corundum (alumina), Pt at the Al position (PtAl), in its lowest form at each charge; DFT-r2SCAN (remark: not checked against measurements); (-1/0) level relative to the valence band maximum 4.02 eV; shift per unit pressure of the (0/-1) defect level measured from the valence band edge, E_T − E_V 21 meV/GPa; pressure dependence of the (0/-1) level depth below E_C, d(E_C − E_T)/dP 29 meV/GPa
α-quartz SiO2 in P3221, Ga on Si's site next to interstitial Cu, charge 0, atom: O with 1 Si at 1.61 Å, 1 Ga at 1.87 Å and 1 Cu at 2.01 Å, 1.9 Å from the defect; DFT-r2SCAN; net Bader charge on O in the ground state -1.48 e; defect-induced change in the Bader charge on oxygen 0.15 e